crystal, space group, theory, remark, formation energy referenced to the I-4 phases of Ag2CdGeTe4 and Ag2CdGeS4 [meV atom⁻¹]
triclinic Ag2CdGeTe3S, "P1, No. 1", r2SCAN+D3(BJ), doubtful: it includes the strain energy of another functional's geometry, 15.88